Simulation summary

tetragonal rutile tin(IV) oxide, Ga_{Sn} defect, charge +1, spin 1, about C2v symmetry, nucleus: Sn with 6 O at 2.06 to 2.07 Å, 4.68 Å from the atom with the most spin, mean of 2 alike by r2SCAN on HSE06 geometries (remark: the isotropic part lacks core polarization) -> Fermi contact term of the ¹¹⁹Sn hyperfine interaction 10.0 MHz, A_dip(¹¹⁹Sn) (A∥ = A_iso + 2A_dip) 0.20 MHz
antipolar orthorhombic (Pbca) ZrO2 with Y on 12.5% of the cation sites and compensating vacancies on 3.12% of the O sites, with the dopants filling adjacent cation planes in turn, normal to the polar phase's c axis, stress-free, Zr28Y4O62 cell by DFT-PBEsol -> min(a_pc, b_pc, c_pc) 5.076 Å, pseudocubic lattice parameter b_pc, with a_pc ≤ b_pc ≤ c_pc 5.130 Å, long-axis lattice parameter of the pseudocubic cell 5.231 Å
α-aluminium oxide, S_{O} defect, net spin 1 μB at charge +1 and 0 μB at charge 0 by DD-r2SCAN (remark: one charge is never the lowest (negative U); such barriers missed their lab check, and real ones can be far lower) -> classical hole capture barrier at charge 0 from the configuration coordinate diagram 0.54 eV, hole capture barrier from Marcus theory (initial charge state 0) 0.41 eV
Si(001)-2×1:H with one As substituent at the partner site of the first atom's dimer, reaction H* + H* → H2(g) (recombinative desorption) at neighbouring atoms of two dimers in one row (Si-H and Si-H), no H on As, 2.36 nm² cell by transition-state theory on RPBE//r2SCAN+rVV10 (remark: r2SCAN+rVV10 missed its lab check on barriers) -> decadic logarithm of the kinetic constant for passing over the barrier, k in s⁻¹, at 400 °C -1.6, decadic logarithm of the kinetic constant for passing over the barrier, k in s⁻¹, at 600 °C 2.1, decadic logarithm of the kinetic constant for passing over the barrier, k in s⁻¹, at 800 °C 4.3, decadic logarithm of the kinetic constant for passing over the barrier, k in s⁻¹, at 1000 °C 5.9
bare (110) face of RuAl, Cl atom (in AlCl2; bonded to Al, and to Ru of the surface) of reacted AlCl3 (split into AlCl2 (on Ru) and Cl (on Al and Ru)), coverage 1.00 per nm² by PBEsol ΔSCF on r2SCAN+rVV10 geometries (remark: its lab check passed, but had no case like this; other products may be lower) -> Cl 2p3/2 core-electron binding energy (CEBE) from E_F on a scale anchored to one measured line 198.75 eV
the gas-phase ligand exchange IrCl(CO)3 + Al(CH3)3 → Ir(CH3)(CO)3 + Al(CH3)2Cl by ωB97X-D3(BJ) -> Ir-C bond length in the first product (bond formed by the reaction) 2.14 Å, Mayer bond index for the Ir-C bond formed in the first product 0.82, Hirshfeld charge of Ir in the first product -0.03 e, new Al–Cl bond length in the second product 2.11 Å, Mayer bond order (MBO) of the newly formed Al–Cl bond in the second product 1.14, Hirshfeld charge on Al in the second product 0.58 e
monoclinic HfO₂(001) with a bridging hydroxyl coverage of 7.6 OH/nm², reaction O-H* + MoO2Cl2 → O-MoO2Cl* + HCl (first ligand exchange), 1.06 nm² cell by transition-state theory on r2SCAN+rVV10 (remark: this method missed its lab check on barriers; a lower path may exist) -> log10 of the surface reaction rate constant in s⁻¹, starting from the adsorbed state, at 100 °C -9.6, log10 of the surface reaction rate constant in s⁻¹, starting from the adsorbed state, at 200 °C -4.6, log10 of the surface reaction rate constant in s⁻¹, starting from the adsorbed state, at 300 °C -1.3, log10 of the surface reaction rate constant in s⁻¹, starting from the adsorbed state, at 400 °C 1.0
gas-phase dissociation GaMe(NHMe) → Ga(NHMe) + CH3 by CCSD(T)//ωB97X-D3(BJ) (remark: not checked against measurements) -> bond dissociation energy at 0 K 1.11 eV
the gas-phase reaction SbH2Cl → SbH + HCl by transition-state theory on PBE0-D3(BJ)//ωB97M-V (remark: not checked against measurements; the products need a change of spin) -> log10 of the HPL rate constant k∞ in s⁻¹ at 200 °C -8.6, log10 of the HPL rate constant k∞ in s⁻¹ at 300 °C -4.6, log10 of the HPL rate constant k∞ in s⁻¹ at 400 °C -1.9
a-SiCN:H (39 at.% H, Si₃₆N₂₂C₂₈H₅₄), reaction Si-C + CH3OH → Si-OCH3 + H-C of one molecule with one Si-C bond, at one 1.92 Å bond picked for a low transition state, with the attacked Si bonded to 2 N and 2 C, and the leaving C to 1 H and 3 Si at angles of 93°, 102° and 146° to the bond by r2SCAN+rVV10 (remark: barely checked against measurements; the glass is a bond-switching model; probably about 0.2 eV too low, to judge by coupled cluster on molecules) -> reaction barrier measured from the free molecule and the empty glass 0.34 eV, reaction barrier measured from the molecule's most stable state beside the bond 0.93 eV
CH3CHCH2 adsorbed on N/Ti-terminated TiN(100) by detailed balance with unit sticking on r2SCAN+rVV10//rev-vdW-DF2 (remark: the same calculation in rev-vdW-DF2 missed its lab check on binding energies) -> lg(k_des/s⁻¹) at T = 200 °C 10.1, lg(k_des/s⁻¹) at T = 300 °C 11.1, lg(k_des/s⁻¹) at T = 400 °C 11.8
amorphous TiO₂ with 4.1 OH nm⁻² after the reaction O-H* + MoOF₄ → O-MoOF₃* + HF, reaction MoOF3* + H2 → MoHF3(OH)*, 1.46 nm² cell by r2SCAN+rVV10 (remark: one patch of a glass that a learned potential made; the reference surface relaxed to a lower form) -> net Bader charge of the reacting Mo atom at the TS 2.86 e, net Bader charge of the reacting O atom at the TS -0.90 e
am-InGaZnO₄, O atom (bonded to 1 In, 1 Ga and 1 Zn at 1.78 to 2.07 Å), defect-free, quenched sample 1 by DFT-r2SCAN (remark: such values missed their lab check; a learned potential made the glass) -> C_Q (e²qQ/h) of ¹⁷O 5.08 MHz, quadrupole asymmetry parameter η 0.75
CH₃CHCHC* → CH₃CCHC* + H* on the Ni/Si-terminated NiSi(010) surface (lattice parameters b < a < c) by harmonic transition-state theory on rev-vdW-DF2 (remark: this method missed its lab check on barriers) -> log10 k_f(200 °C) in s⁻¹ 0.9, log10 k_f(300 °C) in s⁻¹ 3.0, log10 k_f(400 °C) in s⁻¹ 4.5, log10 of the site-normalized backward rate constant in s⁻¹ at unit coverages, 300 °C 2.9
clean Si(100)-p(2×2) with buckled dimers, one impact of a neutral 50 eV Ar atom, incident at 30° from the normal, on a line that passes 0.40 Å from Si 0.7 Å below the top and 1.33 Å from Si 1.4 Å below the top, slab at 0 K, depths below the host's highest atom, negative above it by r2SCAN molecular dynamics (remark: one trajectory, not a mean) -> ΔPE at 0.8 fs -0.01 eV, ΔPE at 5 fs 0.01 eV, ΔPE at 9.2 fs 0.11 eV, ΔPE at 13.4 fs 0.61 eV, ΔPE at 17.6 fs 2.78 eV, ΔPE at 22.2 fs 16.98 eV
amorphous In-Ga-Zn oxide (In:Ga:Zn = 4:2:3), Ga atom (bonded to 4 O at 1.80 to 1.91 Å), defect-free, quenched sample 6 by DFT-r2SCAN (remark: such values missed their lab check; a learned potential made the glass) -> gallium-71 quadrupolar coupling C_Q -17.9 MHz, quadrupole asymmetry parameter η 0.78
amorphous oxide with a metal composition of In:Ga:Zn = 2:2:1, Ga atom (bonded to 4 O; 3.71 Å from the defect) at interstitial H (charge -1; as H on metal; nearest metals In at 1.7 Å, Ga at 2.5 Å, Ga at 2.6 Å, Ga at 3.3 Å and Ga at 3.3 Å) by DFT-r2SCAN (remark: such values missed their lab check; a learned potential made the glass; the structure isn't a minimum in HSE06; usually not the lowest form at this charge) -> gallium-71 quadrupolar coupling C_Q -21.2 MHz, quadrupole asymmetry parameter η 0.15
Al–O bond cleavage by HF in the aluminum silicate cluster model Al(OH)₂(H₂O)-OSi(OH)₃ in aqueous solution, 3 further explicit waters, etchant at 1 mol/L, a path on which the metal first binds the new group by LC-ωPBE-D3(BJ)/SMD//B3LYP-D4 (remark: this method missed its lab check; includes the metal's uptake of water; the metal may hold too few waters; forms with a further bridge, which can be much lower, were left out) -> Gibbs free energy change from the separated reactants to the product complex at 25 °C -23.4 kJ/mol
SiH3Cl adsorbed on Co/Si-terminated CoSi(100) by rev-vdW-DF2 -> minimum adsorbate–surface Si–Co distance 2.24 Å, minimum adsorbate–surface H–Co distance 1.53 Å, minimum adsorbate–surface Cl–Co distance 2.35 Å, d_max(Si-H) within the adsorbate 1.85 Å, r(Si–Cl) within the adsorbate 2.29 Å
SiO₂/Si₀.₇₅Ge₀.₂₅(001) strained to Si, Si dangling bond (backed by two Si and one Ge, a centre of the Pb family) near the interface, 0.9 Å into the Si0.75Ge0.25 from interface 1 by DFT-HSE06 (remark: one site in one model; one charge is only metastable; this method failed its lab check on Si and SiC) -> +1/0 CTL relative to the Si₀.₇₅Ge₀.₂₅ VBM -0.21 eV, depth of the (+1/0) level below the Si₀.₇₅Ge₀.₂₅ conduction band minimum 1.12 eV, ε(+1/0) − E_VBM, a-SiO₂ 3.54 eV, E_c − E(+1/0), amorphous SiO₂ 3.94 eV
Be-doped, O-deficient tetragonal Hf₀.₅Zr₀.₅O₂ (P42/nmc) with Be on 3.12% of cation sites and compensating vacancies on 1.56% of O sites, clamped to the polar phase's (111) plane at -2% biaxial strain, in its own lowest orientation, one quasi-random Zr16Hf15BeO63 cell by DFT-PBEsol (remark: not checked against measurements; the tetragonal cell is distorted, and is tetragonal only on average) -> min(a_pc, b_pc, c_pc) 5.067 Å, pseudocubic lattice parameter b_pc, with a_pc ≤ b_pc ≤ c_pc 5.079 Å, long-axis lattice parameter of the pseudocubic cell 5.187 Å
LuSi (space group Cmcm), interstitial N by DFT-PBEsol (remark: not checked against measurements) -> E_f − E_f,min for N sites, Lu-rich limit bounded by zero native defect formation energy 0.76 eV, E_f − E_f,min for N sites, Si-rich limit bounded by zero native defect formation energy 0.00 eV, E_f − E_f,min for N sites at mid-range chemical potentials 0.00 eV
w-aluminium nitride, (Hf_{Al} + O_{N}) complex, in its lowest form at each charge by DFT-r2SCAN (remark: not checked against measurements) -> (0/+1) charge transition level above the VBM 3.73 eV, pressure dependence of the (+1/0) level above E_V, d(E_T − E_V)/dP 22 meV/GPa, pressure coefficient of the (+1/0) transition level relative to the conduction band, as depth below the CBM 20 meV/GPa
gas-phase dissociative ionization e⁻ + WF6(NMe3) → WF5(NMe3) + F⁺ + 2 e⁻ by B2GP-PLYP-D3(BJ)//ωB97X-D3(BJ) (remark: not checked against measurements) -> reaction threshold energy from thermochemistry at 0 K 21.11 eV